Simulation summary

Ca2CuZn6 (space group P-3m1); SevenNet-l3i5 (machine-learned potential); volume: 19 Å³ per atom
ScHfMo4 (space group F-43m), at 10 gigapascals; HISS; volume: 17 Å³ per atom
LaCo2Ge2 (space group I4/mmm); LDA+U; volume: 16 Å³ per atom
TaNb3Ti2C3 (space group P3m1); DFT (PBEsol); volume: 13 Å³ per atom
In3BN3P (space group P3m1), under biaxial strain of +1% in the (11-20) plane; r2SCAN+SOC; volume: 15 Å³ per atom
TiIrZnAl (space group F-43m); DFT (r2SCAN); volume: 14 Å³ per atom
Ba2AsP7 (space group P1); TM; volume: 25 Å³ per atom
CdHg3Se2STe (space group Cm); WC; volume: 29 Å³ per atom
AgCuSb (space group F-43m), under biaxial strain of -1.5% in the (001) plane; PET-OMAD-S (machine-learned potential); volume: 19 Å³ per atom
IrPdCuAl (space group F-43m); SCAN; volume: 13 Å³ per atom
Ge3Sn (space group R3m); DFT (LDA); volume: 25 Å³ per atom
Rb5LiO6 (space group Imm2); MACE-MPA-0 (machine-learned potential); volume: 22 Å³ per atom